monoclinic Mn5CrO12 in C2/m, calculated at 300 K; r2SCAN+U+rVV10; a-axis κph within one 100 nm crystallite: 51 W/m·K; intragrain lattice thermal conductivity along b for a grain size of 100 nm: 46 W/m·K; lattice thermal conductivity κL of an individual 100 nm crystallite along the c axis: 3.5 W/m·K
tetragonal AgCuHgGeSe4 in I-4, calculated at 300 K; r2SCAN+rVV10; a-axis κph within one 100 nm crystallite: 0.55 W/m·K; intragrain lattice thermal conductivity along b for a grain size of 100 nm: 0.55 W/m·K; lattice thermal conductivity κL of an individual 100 nm crystallite along the c axis: 0.45 W/m·K
BaSrF2 in R-3m, at 300 K; DFT (r2SCAN) (remark: metallic, and in good metals electrons carry most of the heat; the lattice part leaves out scattering by electrons, so may be too high); a-axis κph within one 100 nm crystallite: 2.8 W/m·K; intragrain lattice thermal conductivity along b for a grain size of 100 nm: 2.8 W/m·K; lattice thermal conductivity κL of an individual 100 nm crystallite along the c axis: 2.7 W/m·K
LiB(OH)4 in Pbca, at 300 K; DFT (r2SCAN); a-axis κph within one 100 nm crystallite: 2.8 W/m·K; intragrain lattice thermal conductivity along b for a grain size of 100 nm: 2.2 W/m·K; lattice thermal conductivity κL of an individual 100 nm crystallite along the c axis: 2.4 W/m·K